Task: estimate the DD-RSH-CAM with spin-orbit coupling result for SnGaAgS₄ in No. 82.
Answer: computed lowest direct band-to-band transition energy minus band gap in DD-RSH-CAM 0.00 eV

Task: estimate the DD-RSH-CAM with spin-orbit coupling result for MgCsCl₃ in No. 194.
Answer: computed lowest direct band-to-band transition energy minus band gap in DD-RSH-CAM 0.00 eV

Q: What does DD-RSH-CAM with spin-orbit coupling give for Li₄BrCl₃ in No. 221?
A: The computed lowest direct band-to-band transition energy minus band gap in DD-RSH-CAM is 0.02 eV.

Q: What does DD-RSH-CAM with spin-orbit coupling give for MgLiI₃ in No. 162?
A: The computed lowest direct band-to-band transition energy minus band gap in DD-RSH-CAM is 0.00 eV.

Q: What does DD-RSH-CAM with spin-orbit coupling give for CdLi₂Cl₄ in No. 74?
A: The computed lowest direct band-to-band transition energy minus band gap in DD-RSH-CAM is 0.00 eV.

Q: What does DD-RSH-CAM with spin-orbit coupling give for CdLiCsS₂ in No. 119?
A: The computed lowest direct band-to-band transition energy minus band gap in DD-RSH-CAM is 0.00 eV.

Task: estimate the DD-RSH-CAM with spin-orbit coupling result for ZnMgSeS in No. 156.
Answer: computed lowest direct band-to-band transition energy minus band gap in DD-RSH-CAM 0.00 eV

Q: What does DD-RSH-CAM with spin-orbit coupling give for ZnPb₂TeO₆ in No. 148?
A: The computed lowest direct band-to-band transition energy minus band gap in DD-RSH-CAM is 0.92 eV.